Simulation summary

Calculations on LaLuS2F2 in C2/m with WC yield a hole effective mass (harmonic mean over directions) of 0.538 m0.
Calculations on S3Se2TeZn6 in P3m1, #156 with r2SCAN meta-GGA yield a hole effective mass (harmonic mean over directions) of 0.329 m0.
With r2SCAN meta-GGA, we obtain for AsBa4ITe2 in I4/mmm, #139 a hole effective mass (harmonic mean over directions) of 0.566 m0.
With MS-PBEl, we obtain for CaIn2O6Sn in R3, #146 (remark: doubtful) a hole effective mass (harmonic mean over directions) of 3.088 m0.
With TASK, we obtain for K2LiAs in R3m (remark: doubtful) a hole effective mass (harmonic mean over directions) of 0.816 m0.
Calculations on CdO3Zr in Pnma, #62 with r²SCAN-L (remark: doubtful) yield a hole effective mass (harmonic mean over directions) of 4.701 m0.
With r2SCAN meta-GGA, we obtain for HgMg3S4 in Cmmm, #65 (remark: doubtful) a hole effective mass (harmonic mean over directions) of 0.490 m0.
With GAM, we obtain for AgIrS2 in P-3m1, #164 (remark: doubtful) a hole effective mass (harmonic mean over directions) of 0.514 m0.
With GGA-PBEsol, we obtain for Na2CuRhCl6 in R3 a hole effective mass (harmonic mean over directions) of 4.267 m0, a GH of 7.77 GPa, a Hill-averaged Young's modulus of 20.51 GPa, an elastic stiffness constant C11 of 49.77 GPa and an elastic stiffness constant C12 of 27.91 GPa.
Calculations on CaCsP in P4/nmm, #129 with r²SCAN+D4 yield a hole effective mass (harmonic mean over directions) of 1.226 m0.
With r²SCAN+rVV10, we obtain for AlNbO6Pb2 in Fm-3m, #225 a hole effective mass (harmonic mean over directions) of 0.446 m0.
Calculations on BFTe in P3m1, #156 with DFT-LDA (remark: doubtful) yield a hole effective mass (harmonic mean over directions) of 0.267 m0.
With DFT-LDA, we obtain for Bi2K2O5 in P1, #1 (remark: doubtful) a hole effective mass (harmonic mean over directions) of 3.490 m0.
With DFT-LDA, we obtain for As2Sb2S3Se3 in R3m a hole effective mass (harmonic mean over directions) of 0.434 m0.
Calculations on Ag2O5Se2Sr3Y2 in I4/mmm, #139 with DFT-LDA yield a hole effective mass (harmonic mean over directions) of 0.681 m0.
With r2SCAN meta-GGA, we obtain for Ti2Sn2Te3SSe4 in P1 a hole effective mass (harmonic mean over directions) of 0.657 m0, a highest Γ-point phonon frequency of the simulation cell of 403.8 cm⁻¹ and a formation energy referenced to the C2 phases of TiSnS2Se2 and TiSnTe2Se2 of 3.734 meV atom⁻¹.